Task: estimate the r2SCAN result for BaBr$_2$·2H$_2$O (space group C2/c).
Answer: energy separation between the two highest valence bands 0.00 eV

Q: What does r2SCAN give for NaLaOsH$_6$ (space group F$\bar{4}$3m)?
A: The energy separation between the two highest valence bands is 0.00 eV.

Task: estimate the r2SCAN+rVV10 result for Pb(PF$_6$)F (space group P$\bar{1}$).
Answer: energy separation between the two highest valence bands 0.01 eV

Task: estimate the r2SCAN result for Ca2CdO3 (space group Immm).
Answer: energy separation between the two highest valence bands 0.21 eV

Q: What does r2SCAN+rVV10 give for C$_6$H$_{16}$N$_6$O$_6$ (space group P2$_1$/c)?
A: The energy separation between the two highest valence bands is 0.00 eV.

Q: What does r2SCAN give for CaAgAs (space group P4/nmm)?
A: The energy separation between the two highest valence bands is 0.00 eV.

Task: estimate the r2SCAN+rVV10 result for ZrSnS$_3$ (space group Pnma).
Answer: energy separation between the two highest valence bands 0.13 eV

Q: What does r2SCAN+rVV10 give for Sr2CaBiN (space group P4/mmm)?
A: The energy separation between the two highest valence bands is 0.00 eV.

Task: estimate the r2SCAN+rVV10 result for RbLa2Br7 (space group Cmmm).
Answer: energy separation between the two highest valence bands 0.32 eV

Q: What does r2SCAN give for Pr$_2$Zr$_2$O$_5$Se$_2$ (space group I4/mmm)?
A: The energy separation between the two highest valence bands is 0.00 eV.

Task: estimate the r2SCAN+rVV10 result for RbZnIn2Br5 (space group I4/mcm).
Answer: energy separation between the two highest valence bands 0.00 eV

Task: estimate the r2SCAN+rVV10 result for K$_2$SiSe$_3$ (space group C2/m).
Answer: energy separation between the two highest valence bands 0.08 eV

Q: What does r2SCAN+rVV10 give for Ca$_3$InAs$_3$ (space group Pnma)?
A: The energy separation between the two highest valence bands is 0.00 eV.

Task: estimate the r2SCAN+rVV10 result for Pb3Bi2Se6 (space group R-3m).
Answer: energy separation between the two highest valence bands 0.14 eV

Q: What does r2SCAN+rVV10 give for Bi$_4$In$_2$S$_9$ (space group P$\bar{3}$c1)?
A: The energy separation between the two highest valence bands is 0.25 eV.

Task: estimate the r2SCAN+rVV10 result for C$_7$H$_2$Br$_2$FN (space group P2$_1$/c).
Answer: energy separation between the two highest valence bands 0.00 eV

Q: What does r2SCAN+rVV10 give for ordered Cs$_{0.6}$Rb$_{0.4}$Br (space group C2/m)?
A: The energy separation between the two highest valence bands is 0.00 eV.

Q: What does r2SCAN+rVV10 give for Tl$_3$Pr$_2$TbS$_6$ (space group C2/m)?
A: The energy separation between the two highest valence bands is 1.07 eV.

Q: What does r2SCAN+rVV10 give for C$_{13}$H$_{20}$Cl$_2$N$_2$Ru (space group Cc)?
A: The energy separation between the two highest valence bands is 0.00 eV.

Task: estimate the r2SCAN result for K$_3$TeO$_3$F$_3$ (space group R3).
Answer: energy separation between the two highest valence bands 0.13 eV

Q: What does r2SCAN give for Li2AgInCl6 (space group R3, rhombohedral)?
A: The energy separation between the two highest valence bands is 0.00 eV.

Task: estimate the r2SCAN+rVV10 result for Rb2InBr3 (space group C2/c).
Answer: energy separation between the two highest valence bands 0.00 eV

Q: What does r2SCAN give for K$_4$Ge$_2$O[B$_4$O$_8$(OH)]$_2$ (space group C2/c)?
A: The energy separation between the two highest valence bands is 0.00 eV.

Q: What does r2SCAN give for Sn4O(PO4)2 (space group P21/c)?
A: The energy separation between the two highest valence bands is 0.00 eV.

Task: estimate the r2SCAN result for Li$_3$GaAs$_2$ (space group Ibam).
Answer: energy separation between the two highest valence bands 0.01 eV

Task: estimate the r2SCAN result for NaCa$_2$TcH$_6$ (space group Fm$\bar{3}$m).
Answer: energy separation between the two highest valence bands 0.00 eV

Task: estimate the r2SCAN result for LiBaLaTeO$_6$ (space group F$\bar{4}$3m).
Answer: energy separation between the two highest valence bands 0.00 eV

Task: estimate the r2SCAN result for PrErCu2O2S2 (space group P4mm).
Answer: energy separation between the two highest valence bands 0.00 eV

Task: estimate the r2SCAN+rVV10 result for AlAsS$_4$ (space group P$\bar{4}$2c).
Answer: energy separation between the two highest valence bands 0.44 eV

Task: estimate the r2SCAN+rVV10 result for K$_2$CaThS$_4$ (space group P2/m).
Answer: energy separation between the two highest valence bands 0.00 eV

Q: What does r2SCAN give for Na$_2$BeH$_4$ (space group Pnma)?
A: The energy separation between the two highest valence bands is 0.00 eV.

Q: What does r2SCAN+rVV10 give for Cs$_2$BaCdI$_6$ (space group Fm$\bar{3}$m)?
A: The energy separation between the two highest valence bands is 0.00 eV.